Ba2SrSc2O6 (space group I4/mmm) was studied in HSE06, where its calculated E_gap equals 4.0 eV. Within HSE06, SbOBr (space group Pnma) is found to have a calculated smallest direct gap of 3.50 eV. Sc2TeO6 (space group P-31m) was studied in HSE06, where its mean atomic volume equals 11 Å^3/atom. disilicon dinitride oxide (space group Cmc21) was studied in the Bethe-Salpeter equation (on r2SCAN's bands), where its BSE-calculated electron–hole binding energy of the lowest-lying spin-singlet exciton equals 0.563 eV, its E(first non-dark singlet) − E(S1) equals 0.000 meV and its singlet–triplet energy gap ΔEST equals 124.3 meV.